cubic Laves phase Ni₂La
functional: r²SCAN
calculated energy band gap: 0.00 eV
experiment: Ni2La (phase not stated): band gap = 0 eV (a metal, no gap)

SrCa₂CdO₄ (strontium calcium cadmium oxide) in R3̄m
functional: r²SCAN
ΔHf: -2.65 eV per atom

Mg-Ag-Ga compound Mg₂Ag₆Ga₃ in P1̄, (111̄) surface
functional: r²SCAN
WF: 4.07 eV

LiBa16Ag7Sc8O32 in I4/mmm
functional: HSE
calculated energy gap including spin-orbit interaction: 3.17 eV

Ba4H6O in P63mc, wavelength: 589
functional: HSE06 with independent particles
α_HSE06(589 nm): 0 per μm
HSE06 high-frequency dielectric constant in the independent-particle approximation: 3.45
Vd (HSE06 bands): 18.7

MgC₂₀N₂F₂₈ in P1̄, Cu_Mg center
functional: r2SCAN+rVV10, against HSE06's band edges
defect donor level below the conduction band edge: 5.06 eV
acceptor energy level EA measured from the top of the valence band: 2.27 eV
deepest defect level measured from the nearest band edge: 2.27 eV
defect-related photoluminescence (PL) peak energy: 2.48 eV
classical carrier capture barrier ΔEb: 5.06 eV

LiBeAs (lithium beryllium arsenide) in P4/nmm
functional: r²SCAN
ΔHf: -0.58 eV per atom

MgOsO₄ (magnesium osmium oxide) in P2₁/c
functional: r²SCAN
net spin moment: 0.00 μB/atom